DFT results

Cu (Fm-3m), brittle cleavage along a (111) sheet of Bi solutes occupying Cu lattice sites, 1 Bi per 4 primitive in-plane unit cells (planar density 4.52 × 10¹⁴ cm⁻²), electrically neutral cell, fracture plane between layers initially 2.06 Å apart by DFT-r2SCAN (remark: this method missed its lab check; the guests by themselves already part the crystal) -> relaxed ΔW_sep per Bi atom (bulk-to-surface E_seg, negative if embrittling) -3.01 eV, change in relaxed work of separation ΔW_sep/W_sep,0 relative to the pure crystal -69.5 %
Si (Fd-3m), brittle cleavage along a (100) sheet of Bi solutes occupying Si lattice sites, 1 Bi per 4 primitive in-plane unit cells (planar density 1.69 × 10¹⁴ cm⁻²), electrically neutral cell, fracture plane between layers initially 1.36 Å apart by HSE06 on r²SCAN geometries (remark: not checked against measurements) -> relaxed ΔW_sep per Bi atom (bulk-to-surface E_seg, negative if embrittling) -2.56 eV, change in relaxed work of separation ΔW_sep/W_sep,0 relative to the pure crystal -24.1 %, relaxed W_sep (total for the two surfaces) 2.18 J/m2